Task: estimate the HSE result for AlGa3SbAs3 (Pm) (remark: doubtful: it includes the strain energy of another functional's geometry).
Answer: ΔH_mix relative to Ga3AlAs4 (Pm) and Ga3AlSb4 (Pm) 17.13 meV per atom